Calculated properties

crystal; symmetry; system; functional; remark; net spin on the atom (in its Voronoi cell) [electrons]
monoclinic HfO2; P21/c; interstitial Rh, charge 0, spin 1/2, about C1 symmetry, nucleus: Hf with 7 O at 2.04 to 2.24 Å, 4.05 Å from the atom with the most spin; PBEsol on HSE06 geometries; this charge is never the stable one; 0.008